Computed values

formula; space group; functional; formation energy from the elements [eV/atom]; experimental value
CuGaOS; #14; r²SCAN+rVV10; -1.07; -
NiSeS; #87; r²SCAN+rVV10; -0.24; -
BeGa2O4; #62; HSEsol; -2.26; -
Ag3Au2In; #12; r²SCAN; -0.11; -
MgAl3; Pm-3m; r²SCAN; 0.01; -
Mg2OSe; #59; r²SCAN; -2.15; -
InIrS3; #141; r²SCAN+rVV10; -0.62; -
Ca2AuBi; #225; r²SCAN+rVV10; -0.92; -
orthorhombic perovskite CaVO3; -; r²SCAN+U; -2.94; -
Sc3S4; #166; r²SCAN; -2.11; -
Ti5C4O; #87; r²SCAN; -1.41; -
Hf2ZrMoO; #123; r²SCAN; -1.18; -
Mg2As2Te2S3; #164; HSE06+D3; -0.74; -
CuAlGeSiAs4; I-4; r²SCAN; -0.22; -
tetragonal HfO2; -; HSE; -3.59; HfO2 (phase not stated): formation enthalpy = -271.1 kcal/mol, or -3.919 eV/atom (298 K)
LuScSbAs; R3m; r²SCAN+rVV10; -1.39; -